DFT results

B1 MgO with 2 substitutional Be on the Mg sublattice per 16-formula-unit supercell, one quasi-random cell, stress-free, space group Cm, pseudocubic axes a ≤ b ≤ c by DFT-LDA (remark: the same calculation in r2SCAN+rVV10 missed its lab check) → a-axis soft-mode contribution normalized to the a-axis ionic dielectric constant 0.14, fraction of the b-axis ionic permittivity due to the soft mode 0.14, c-axis soft-mode contribution normalized to the c-axis ionic dielectric constant 0.13
anatase TiO2 with 1 Ca for Ti and 2 Ta for Ti in 16 formula units, lowest arrangement found, stress-free, space group P1, the ideal anatase cell's axes a ≤ b by r2SCAN+rVV10 (remark: this method missed its lab check; the cell is polar, so this may be a frozen ferroelectric's response) → a-axis soft-mode contribution normalized to the a-axis ionic dielectric constant 0.20